Within ωB97X-D3(BJ), the gas-phase oxidative addition Ir(C2H4)(acac) + CH3CH2I → Ir(C2H4)(C2H5)(acac)I (acac: acetylacetonate) is found to have a first reactant's Hirshfeld charge on iridium of 0.18 e, a length of the reacting C–I bond in the second reactant of 2.13 Å, a Mayer bond order of the second reactant's reacting carbon–iodine bond of 1.03 and a reaction-site C charge in the second reactant from Hirshfeld population analysis of -0.08 e.